First-principles data

F interstitial at the asymmetric 70° (10 6̄ 4̄ 1)/(8 6̄ 2̄ 9̄) grain boundary in hcp Ru, 79 sites prescreened with a machine-learned potential, this one at rank 57 from the most stable, 0.99 solute atoms per square nanometre by RPBE (remark: not checked against measurements; it moved off that site as it relaxed) → ΔE_seg (reference: solute at its most stable site in bulk Ru, negative = favourable) -2.16 eV
InGaZnO₄ (P2/m, monoclinic), Ga-site Tc, Ga and Zn ordered in rows, charge +3, spin 1/2, about Cs symmetry, nucleus: Ga with 5 O at 1.84 to 2.09 Å, 3.44 Å from the atom with the most spin, mean of 2 alike by DD-PBE0 on HSE06 geometries (remark: the isotropic part lacks core polarization) → Fermi contact term for ⁶⁹Ga 5.96 MHz, ⁶⁹Ga anisotropic hyperfine parameter b (A∥ = a + 2b) 0.57 MHz
the gas-phase dissociative ionization e⁻ + AgCl(CO) → Ag(CO) + Cl⁺ + 2 e⁻ by B2GP-PLYP-D3(BJ)//ωB97X-D3(BJ) (remark: not checked against measurements) → thermodynamic energy threshold E_thr at 0 K 17.08 eV
amorphous SiO₂ with a surface OH density of 4.1 nm⁻², N atom (in C3H10N, which has no bond to the surface; bonded to 2 H and 2 C; donating 2 H bonds to O) of reacted HNEtMe (turned into C3H10N (with H from the slab, with no bond to the surface)), adsorbed at an areal density of 0.69/nm² by PBEsol ΔSCF on r²SCAN+rVV10 geometries (remark: its lab check passed, but had no case like this; one small patch, and a learned potential made the glass; the surface is metastable, as it has a lower form; other products may be lower) → binding energy E_b of the nitrogen 1s level with respect to the vacuum level of the surface without adsorbates (calibrated to one measured line) 406.80 eV
adsorbed NH₂NH on Ir(111) with preadsorbed NH at 7.8 per nm², slab cell with a surface area of 1.03 nm² by r²SCAN+rVV10//rev-vdW-DF2 (remark: the same calculation in rev-vdW-DF2 missed its lab check on clean surfaces; the layer rearranges into a higher form than its reference, and a lower one may exist) → formation energy referenced to gas-phase NH₃ and H₂ 1.56 eV, adsorption energy difference from the bare surface (positive if weaker) 1.28 eV
Cu (Fm3̄m, cubic), B_i–Cl_Cu defect pair, periodic simulation cell of 108 sites by PBEsol on rescaled r²SCAN geometries (remark: not checked against measurements; the lone B has another site of nearly the same energy; only an order of magnitude, with no vibrational entropy) → common logarithm of the equilibrium pair formation constant at 100 °C (pairs over the product of unbound solutes, each normalised per host atom, at infinite dilution) 2.4, common logarithm of the equilibrium pair formation constant at 400 °C (pairs over the product of unbound solutes, each normalised per host atom, at infinite dilution) 1.9
*CCHCHCHCC → *CCCHCHCC + *H over Mo(111) by rev-vdW-DF2 → C–H distance in the transition state, breaking bond 1.44 Å, absolute value of the transition-state imaginary frequency, frozen slab 683 cm⁻¹, total net Bader charge of the adsorbed species in the TS geometry -2.97 e, zero-point energy contribution to the forward activation barrier -0.21 eV
atomic O adsorbed on bare monoclinic HfO2(-111), coverage 0.76 per nm² by RPBE-D3//r²SCAN+rVV10 (remark: not checked against measurements) → adsorption energy (negative if bound) -2.47 eV, E(adsorbate/surface) − E(surface) − ½E(O₂) 0.43 eV
interstitial O in amorphous In-Ga-Zn-O with an In:Ga:Zn atomic ratio of 2:1:2, at a site where it rests at charge 0 as a peroxide ion, with O bonded to Ga at 1.88 Å, Zn at 2.01 Å, and O bonded to In at 2.12 Å, Zn at 2.16 Å, In at 2.50 Å by DD-PBE0 (remark: a learned potential made the glass; not checked against measurements, and a related check on crystals missed; a single hole may be bound too weakly; one site in one model) → acceptor level (0/-1) below E_c 0.75 eV, double acceptor level (-1/-2) below E_c 1.60 eV, acceptor level (0/-1) above E_v 2.48 eV, double acceptor level (-1/-2) above E_v 1.64 eV
diamond cubic Si (Fd-3m), Ga on Si's site next to interstitial C, charge 0, spin 1/2, about C2v symmetry, nucleus: Si with 1 C at 1.82 Å and 3 Si at 2.33 to 2.46 Å, 1.82 Å from the atom with the most spin, mean of 2 alike by HSE06 (remark: the isotropic part lacks core polarization) → smallest-magnitude principal value of the ²⁹Si hyperfine tensor 31.9 MHz, intermediate-magnitude principal value of the ²⁹Si hyperfine tensor 33.3 MHz, largest-magnitude principal component of A(²⁹Si) 34.3 MHz
β-Si₃N₄, N-on-Si antisite defect, charge -1, C1 symmetry, local vibrational mode: the 2nd highest of 2 found about its light atoms, mostly of atoms other than the defect's N, in a phonon gap by r2SCAN (remark: its lab check passed, but had no case like this; the defect has a further local mode, which wasn't calculated) → vibrational frequency in the harmonic approximation 801 cm⁻¹, harmonic vibrational frequency with the defect's ¹⁴N replaced by ¹⁵N 799 cm⁻¹, harmonic vibrational wavenumber after ¹⁴N → ¹⁵N isotopic substitution of one N atom 1.37 Å from the defect's N 789 cm⁻¹
gaseous AuMe(PH3) by PBE0-D3(BJ) → R(Au-C), central atom-ligand 2.049 Å, R(Au-P), central atom-ligand 2.275 Å, IAO net atomic charge on the central gold atom 0.24 e, net atomic charge of the central gold atom by Bader partitioning -0.03 e